r2SCAN+rVV10 predicts that one NO molecule on a suspended 1H-MoS2 monolayer with a MoS₆ vacancy (one Mo plus its six S neighbours) (physically adsorbed) (remark: the molecule can also react with the sheet) has a N–O bond length of the molecule of 1.156 Å, a largest sheet-atom displacement of 0.01 Å and a total m_spin of 6.93 μB.